Relaxed structures from a DFT study of Si on In's site at the perfect screw dislocation in InP (F-43m)

They can include metastable forms and reference structures, such as a clean host or a free molecule. Learned potentials proposed many of the starting structures, and made any amorphous part.

The defect in the dipole's cell (In287P288Si, charge +1), relaxed in r2SCAN:
576
Lattice="22.1075 -20.4519 2.0873 21.4886 20.4519 -2.0897 0 0 16.707" pbc="T T T"
In 31.301 10.64 -1.028
P 14.406 9.715 -0.794
P 28.865 9.85 -0.808
In 14.389 7.158 -0.699
P 26.476 6.439 -0.608
P 21.635 9.812 -0.603
In 16.803 10.591 -0.624
In 24.047 10.682 -0.617
P 16.808 13.145 -0.601
In 26.465 14.115 -0.638
P 19.249 6.371 -0.537
In 21.649 7.254 -0.523
P 24.053 13.238 -0.537
In 19.206 14.023 -0.503
In 19.276 3.816 -0.377
P 19.194 16.572 -0.346
In 21.589 17.467 -0.323
In 42.377 0.413 0.022
P 21.502 20.009 -0.027
In 6.026 0.5 0.104
In 31.258 0.556 0.185
P 26.748 -3.792 0.415
In 14.697 -3.081 0.412
P 5.919 3.038 0.414
In 37.414 3.743 0.449
In 29.162 -2.917 0.511
P 35.011 2.825 0.632
P 12.344 -4.052 0.737
In 8.327 3.85 0.677
In 12.282 -6.57 0.818
P 8.331 6.417 0.783
P 31.635 -7.216 0.859
In 32.545 7.228 0.921
P 10.755 9.776 1.019
P 32.531 9.791 1.028
In 10.747 7.21 1.132
P 9.832 -7.253 1.182
In 34.03 -6.372 1.236
P 33.995 -3.779 1.336
In 30.118 3.968 1.328
P 30.102 6.502 1.253
In 13.175 10.586 1.251
In 27.68 10.703 1.324
P 13.229 2.886 1.379
P 15.614 6.331 1.423
P 27.695 13.266 1.413
P 11.15 -0.617 1.52
In 18.019 7.195 1.533
In 25.274 7.287 1.491
P 18.024 9.754 1.471
P 25.261 9.845 1.464
In 20.427 10.633 1.523
In 15.579 14.002 1.47
P 4.946 -3.781 1.643
In 36.434 -3.032 1.637
In 7.346 -2.874 1.561
P 27.731 3.029 1.633
In 15.625 3.771 1.585
P 22.863 6.421 1.576
P 20.425 13.186 1.576
In 22.828 14.072 1.567
P 20.492 2.966 1.74
In 22.887 3.86 1.733
P 22.796 16.621 1.745
P 36.258 -0.488 1.973
In 13.459 0.377 2.004
In 27.7 0.464 1.98
P 18.199 -0.47 2.113
P 25.324 -0.397 2.067
In 20.589 0.419 2.062
In 38.699 0.375 2.083
In 2.39 0.461 2.08
P 7.24 -0.354 2.17
P 20.811 -17.492 2.401
In 23.211 -16.6 2.409
P 23.098 -3.833 2.391
In 18.28 -3.021 2.386
In 25.496 -2.938 2.449
P 15.881 -3.898 2.526
P 38.655 2.914 2.501
In 4.722 3.881 2.52
P 23.186 -14.045 2.562
In 18.33 -13.264 2.604
In 25.594 -13.174 2.642
In 20.735 -9.826 2.613
P 20.726 -7.267 2.558
In 23.132 -6.388 2.567
P 15.919 -14.143 2.71
P 18.326 -10.704 2.666
P 25.598 -10.613 2.67
P 28.006 -7.176 2.722
In 15.89 -6.454 2.665
P 30.463 -3.754 2.709
In 11.039 -3.022 2.698
In 28.008 -9.737 2.812
P 9.554 3.126 2.838
In 33.785 3.767 2.831
In 13.474 -9.863 2.885
P 13.484 -7.308 2.922
In 30.427 -6.329 2.906
P 33.779 6.337 2.95
In 9.487 0.59 3.086
In 31.281 0.587 3.137
In 31.313 10.668 3.159
P 35.287 -7.311 3.302
In 8.627 -6.331 3.315
P 11.985 6.345 3.272
P 31.347 3.122 3.386
In 11.989 3.773 3.393
In 28.895 7.299 3.389
P 14.388 9.758 3.389
P 28.88 9.857 3.402
P 8.663 -3.758 3.514
In 32.837 -3.02 3.527
In 14.391 7.194 3.476
In 16.797 10.607 3.536
In 26.464 14.106 3.529
P 19.241 6.353 3.634
P 26.481 6.451 3.58
P 21.635 9.804 3.645
In 24.045 10.674 3.57
P 16.793 13.163 3.573
P 24.054 13.229 3.631
P 37.684 -3.898 3.698
P 16.851 2.915 3.72
In 26.511 3.892 3.708
In 21.641 7.245 3.661
In 19.196 14.035 3.66
In 40.081 -3.018 3.838
In 3.709 -2.942 3.776
P 24.103 3.034 3.846
In 19.257 3.794 3.799
P 19.174 16.585 3.837
In 21.573 17.477 3.855
P 40.004 -0.473 4.111
P 29.032 -0.353 4.052
In 16.892 0.376 4.138
In 24.177 0.479 4.149
P 3.539 -0.411 4.16
P 21.806 -0.438 4.163
In 35.261 0.38 4.222
In 42.394 0.422 4.161
In 5.912 0.462 4.245
P 21.467 20.02 4.162
P 14.454 -0.492 4.25
P 24.43 -17.448 4.479
In 19.574 -16.653 4.512
P 19.497 -3.874 4.483
In 21.894 -2.987 4.462
In 19.518 -6.429 4.645
P 26.738 -3.778 4.582
In 14.632 -3.038 4.588
P 5.948 3.023 4.593
In 37.433 3.766 4.647
P 19.555 -14.095 4.675
P 26.807 -14.017 4.738
In 21.963 -13.213 4.656
P 21.958 -10.653 4.702
In 24.369 -9.778 4.743
P 17.114 -7.306 4.738
P 24.36 -7.218 4.674
In 29.137 -2.876 4.66
P 32.951 -0.615 4.702
In 14.711 -13.29 4.835
In 17.116 -9.863 4.769
In 26.768 -6.339 4.775
P 35.031 2.887 4.845
In 29.214 -13.166 4.926
P 14.708 -10.734 4.926
P 29.219 -10.61 4.921
P 12.191 -3.78 4.889
In 8.331 3.969 4.901
P 31.638 -7.249 5.041
In 12.228 -6.375 4.989
P 8.324 6.502 4.975
In 32.543 7.21 5.087
In 31.641 -9.808 5.159
P 10.776 9.794 5.208
P 32.54 9.776 5.195
In 10.762 7.231 5.31
P 9.827 -7.217 5.366
In 34.083 -6.566 5.405
P 30.123 6.417 5.437
P 34.148 -4.049 5.488
In 30.123 3.849 5.546
In 13.201 10.594 5.484
In 27.649 10.706 5.513
P 13.213 2.825 5.591
P 15.606 6.31 5.591
P 18.02 9.745 5.635
P 27.671 13.259 5.595
In 7.371 -2.917 5.712
In 18.011 7.182 5.696
In 25.267 7.282 5.679
P 25.22 9.841 5.675
In 20.403 10.65 5.736
P 20.433 13.196 5.739
In 15.576 13.993 5.659
In 22.84 14.082 5.727
P 4.956 -3.795 5.811
In 36.498 -3.077 5.813
P 27.712 3.041 5.808
In 15.612 3.743 5.769
P 22.843 6.459 5.786
P 20.496 2.971 5.912
In 22.884 3.886 5.919
P 22.81 16.63 5.908
In 9.467 0.557 6.039
In 27.819 0.5 6.118
P 18.194 -0.478 6.21
P 36.57 -0.539 6.179
P 25.416 -0.388 6.241
In 20.576 0.419 6.2
P 7.127 -0.411 6.296
In 38.907 0.382 6.278
In 2.373 0.46 6.292
In 13.354 0.341 6.436
In 18.266 -3.025 6.544
P 20.808 -17.489 6.572
In 23.207 -16.603 6.58
P 23.115 -3.825 6.579
In 25.515 -2.93 6.634
P 23.186 -14.049 6.736
P 20.733 -7.261 6.742
In 23.141 -6.383 6.748
P 15.87 -3.911 6.659
P 38.692 2.911 6.68
In 4.718 3.88 6.67
In 18.338 -13.253 6.784
In 25.592 -13.173 6.82
P 25.587 -10.617 6.845
In 20.741 -9.819 6.793
In 15.888 -6.467 6.824
P 30.409 -3.794 6.848
P 15.93 -14.125 6.902
P 18.331 -10.694 6.85
P 27.988 -7.2 6.892
In 13.476 -9.87 7.019
In 28 -9.76 6.985
P 13.474 -7.311 7.017
P 32.947 -0.613 6.965
P 9.551 2.993 6.969
In 33.741 3.777 7.033
In 30.402 -6.353 7.069
In 11.041 -3.127 7.131
P 33.766 6.345 7.132
In 31.318 10.642 7.327
In 32.837 -3.128 7.446
P 11.986 6.348 7.446
In 8.605 -6.352 7.508
In 11.949 3.781 7.546
In 28.897 7.293 7.53
P 35.278 -7.303 7.564
P 11.15 -0.611 7.614
P 31.341 2.99 7.61
P 14.459 9.726 7.583
P 28.888 9.846 7.554
P 8.61 -3.794 7.73
P 26.492 6.428 7.748
In 14.407 7.17 7.655
In 16.869 10.61 7.725
In 26.47 14.115 7.715
P 19.246 6.372 7.806
In 24.025 10.697 7.789
P 16.8 13.151 7.755
P 24.049 13.243 7.806
In 19.213 13.961 7.845
P 37.674 -3.911 7.924
In 3.726 -2.93 7.941
P 16.885 2.936 7.903
In 26.511 3.87 7.908
In 21.627 7.27 7.885
P 24.103 3.011 8.009
In 19.28 3.812 7.975
P 21.528 9.886 7.987
P 19.206 16.516 8.033
In 21.588 17.449 8.028
In 40.079 -3.057 8.053
In 35.152 0.343 8.141
P 3.626 -0.395 8.334
P 21.77 -0.434 8.327
P 28.918 -0.412 8.279
In 17.1 0.404 8.311
In 24.163 0.457 8.286
P 21.5 19.992 8.33
P 14.77 -0.533 8.401
P 40.003 -0.51 8.382
In 42.379 0.411 8.381
In 6.027 0.503 8.456
In 31.259 0.553 8.537
In 21.876 -2.983 8.632
P 24.422 -17.445 8.657
In 19.595 -16.638 8.695
P 19.475 -3.866 8.655
In 21.971 -13.211 8.833
In 19.506 -6.424 8.82
P 26.749 -3.796 8.765
In 14.698 -3.076 8.767
P 5.923 3.041 8.767
In 37.415 3.74 8.804
P 19.565 -14.087 8.853
P 26.81 -14.014 8.915
P 21.961 -10.655 8.88
In 17.104 -9.856 8.948
In 24.37 -9.781 8.924
P 17.097 -7.295 8.917
P 24.361 -7.224 8.854
In 29.161 -2.92 8.862
In 14.697 -13.267 9.015
In 26.769 -6.352 8.953
P 35.011 2.825 8.986
In 8.332 3.853 9.031
In 29.212 -13.142 9.135
P 14.686 -10.701 9.104
P 29.222 -10.587 9.108
P 12.346 -4.047 9.092
P 8.337 6.42 9.136
P 31.631 -7.214 9.214
In 12.285 -6.566 9.172
In 31.649 -9.782 9.335
In 32.554 7.227 9.273
P 10.768 9.781 9.372
P 32.545 9.789 9.381
P 9.835 -7.251 9.535
In 10.754 7.215 9.485
In 34.024 -6.366 9.589
P 30.114 6.497 9.606
In 13.189 10.591 9.604
P 33.99 -3.775 9.69
P 13.251 2.911 9.734
In 30.125 3.963 9.68
In 27.701 10.705 9.675
P 15.662 6.382 9.778
In 25.295 7.273 9.844
P 18.259 9.846 9.835
P 25.281 9.833 9.817
P 27.697 13.265 9.766
In 15.569 14.01 9.823
In 7.342 -2.874 9.916
P 11.159 -0.607 9.876
In 15.649 3.806 9.94
P 22.883 6.407 9.931
In 18.084 7.227 9.889
Si 20.431 10.636 9.877
P 20.42 12.941 9.922
In 22.822 14.005 9.921
P 4.939 -3.784 9.996
In 36.428 -3.03 9.989
P 27.741 3.02 9.985
P 20.494 2.966 10.094
In 22.894 3.841 10.088
P 22.765 16.562 10.098
P 36.256 -0.487 10.328
In 27.703 0.456 10.332
P 25.329 -0.41 10.419
In 13.468 0.395 10.356
In 20.592 0.416 10.416
In 38.697 0.374 10.444
In 2.388 0.451 10.434
P 18.2 -0.468 10.466
P 7.238 -0.355 10.523
P 23.099 -3.836 10.745
In 18.282 -3.019 10.74
P 20.811 -17.494 10.758
In 23.211 -16.601 10.765
In 25.498 -2.948 10.802
P 23.185 -14.047 10.917
P 20.725 -7.269 10.912
In 23.131 -6.391 10.921
P 15.883 -3.896 10.88
P 38.653 2.912 10.858
In 4.721 3.876 10.873
In 18.33 -13.266 10.958
In 25.592 -13.175 10.997
P 18.325 -10.705 11.02
P 25.593 -10.614 11.025
In 20.735 -9.828 10.967
In 15.893 -6.453 11.019
P 15.919 -14.146 11.064
P 28.003 -7.176 11.077
P 30.46 -3.753 11.063
In 11.042 -3.016 11.052
In 13.484 -9.862 11.238
In 28.001 -9.736 11.168
P 9.56 3.127 11.191
In 33.786 3.768 11.185
P 13.487 -7.307 11.275
In 30.423 -6.327 11.261
P 33.782 6.338 11.306
In 9.486 0.591 11.439
In 31.28 0.587 11.49
In 31.327 10.668 11.509
P 11.998 6.353 11.623
P 35.282 -7.307 11.655
In 8.632 -6.329 11.668
P 31.349 3.122 11.742
In 11.994 3.779 11.746
In 28.907 7.293 11.739
P 14.444 9.766 11.718
P 28.898 9.852 11.746
In 14.406 7.201 11.832
P 21.526 9.878 11.763
P 8.664 -3.756 11.866
In 32.832 -3.017 11.881
P 26.496 6.439 11.93
In 16.859 10.623 11.895
In 24.023 10.687 11.87
P 16.784 13.168 11.922
In 26.469 14.102 11.884
P 19.239 6.356 12
In 21.62 7.263 11.963
P 24.051 13.229 11.996
In 19.2 13.969 12.021
P 37.679 -3.894 12.051
In 3.685 -2.977 12.131
P 16.853 2.922 12.075
In 26.521 3.881 12.058
In 40.082 -3.033 12.194
P 24.116 3.014 12.19
In 19.26 3.789 12.155
P 19.182 16.533 12.168
In 21.568 17.459 12.211
P 29.033 -0.353 12.409
P 40.004 -0.486 12.466
P 3.526 -0.439 12.513
P 21.807 -0.441 12.516
In 16.894 0.379 12.491
In 42.393 0.414 12.514
In 24.182 0.463 12.501
P 21.462 20.004 12.513
P 14.456 -0.487 12.602
In 5.9 0.445 12.598
In 35.257 0.382 12.575
P 24.429 -17.457 12.833
P 19.497 -3.875 12.836
In 21.895 -2.99 12.815
In 19.573 -16.655 12.867
P 26.737 -3.779 12.939
In 14.634 -3.035 12.941
P 5.943 3.01 12.945
P 19.554 -14.097 13.031
In 21.961 -13.214 13.011
P 24.359 -7.219 13.029
In 19.519 -6.43 12.998
In 29.136 -2.875 13.016
In 37.43 3.772 13
P 26.807 -14.021 13.091
P 21.956 -10.655 13.057
In 17.118 -9.862 13.123
In 24.367 -9.779 13.099
P 17.115 -7.306 13.091
In 26.767 -6.339 13.131
P 32.948 -0.614 13.056
In 14.712 -13.288 13.189
P 12.193 -3.779 13.241
P 35.03 2.889 13.2
In 29.214 -13.168 13.278
P 14.711 -10.733 13.281
P 29.218 -10.612 13.272
In 12.231 -6.374 13.341
In 8.326 3.961 13.252
P 8.323 6.496 13.325
P 31.635 -7.248 13.393
In 32.543 7.211 13.442
In 31.639 -9.807 13.505
P 10.781 9.792 13.544
P 32.539 9.776 13.553
P 9.83 -7.217 13.718
In 10.761 7.229 13.658
In 34.079 -6.562 13.759
P 34.143 -4.046 13.84
P 30.123 6.418 13.795
In 13.207 10.594 13.806
In 27.646 10.702 13.837
P 13.212 2.825 13.944
In 30.124 3.85 13.901
P 15.606 6.309 13.948
P 27.671 13.255 13.948
In 25.266 7.278 14.014
P 18.016 9.744 13.999
P 25.216 9.837 13.963
In 20.4 10.646 14.009
In 15.578 13.995 14.027
In 7.367 -2.923 14.064
In 15.611 3.741 14.127
P 22.843 6.452 14.073
In 18.01 7.181 14.071
P 20.433 13.19 14.104
In 22.839 14.079 14.103
P 4.95 -3.801 14.165
In 36.492 -3.073 14.166
P 27.713 3.043 14.166
In 22.884 3.881 14.242
P 20.495 2.97 14.266
P 22.809 16.628 14.265
In 9.46 0.549 14.391
P 36.567 -0.536 14.531
In 27.819 0.502 14.474
P 18.194 -0.48 14.561
P 7.12 -0.418 14.65
P 25.417 -0.387 14.6
In 2.368 0.449 14.645
In 20.576 0.417 14.553
In 38.903 0.392 14.623
In 13.353 0.34 14.789
P 20.807 -17.495 14.926
In 23.206 -16.608 14.933
P 23.115 -3.825 14.933
In 18.266 -3.026 14.897
P 15.87 -3.912 15.011
In 25.515 -2.929 14.99
P 38.69 2.919 15.03
In 4.715 3.875 15.022
P 23.186 -14.052 15.09
In 18.337 -13.251 15.138
In 20.741 -9.819 15.148
P 20.733 -7.26 15.097
In 23.141 -6.382 15.103
In 25.593 -13.176 15.173
P 18.331 -10.692 15.206
P 25.588 -10.618 15.199
P 27.988 -7.201 15.247
In 15.888 -6.468 15.177
P 30.409 -3.793 15.204
P 15.928 -14.121 15.257
In 28.001 -9.76 15.338
P 32.945 -0.612 15.32
P 9.541 2.984 15.321
In 13.476 -9.87 15.374
P 13.474 -7.312 15.371
In 30.402 -6.352 15.424
In 33.739 3.78 15.389
In 11.041 -3.131 15.483
P 33.764 6.347 15.489
In 32.837 -3.127 15.803
P 11.97 6.337 15.797
P 35.281 -7.304 15.91
In 8.604 -6.355 15.86
In 11.938 3.77 15.898
In 28.884 7.298 15.882
P 11.147 -0.615 15.965
P 31.339 2.994 15.967
P 8.609 -3.797 16.08
P 37.674 -3.908 16.271
In 3.725 -2.932 16.299
P 16.883 2.928 16.257
In 26.501 3.88 16.259
In 40.077 -3.049 16.376
P 24.092 3.026 16.354
In 35.151 0.344 16.495
P 28.917 -0.408 16.636
In 24.158 0.471 16.637
P 40.001 -0.502 16.718
P 3.624 -0.396 16.689
P 21.769 -0.432 16.681
In 17.098 0.398 16.663
P 14.767 -0.538 16.754
P 24.419 -17.454 17.009
In 19.595 -16.636 17.046
P 19.475 -3.866 17.008
In 21.876 -2.981 16.985
P 19.566 -14.085 17.206
In 21.972 -13.21 17.185
P 21.963 -10.653 17.234
P 24.362 -7.223 17.208
In 19.506 -6.423 17.174
P 26.81 -14.019 17.267
In 17.102 -9.855 17.303
In 24.372 -9.78 17.278
P 17.097 -7.294 17.271
In 26.769 -6.348 17.308
In 14.695 -13.265 17.37
In 29.212 -13.145 17.486
P 14.683 -10.7 17.46
P 29.228 -10.589 17.458
In 31.657 -9.785 17.681
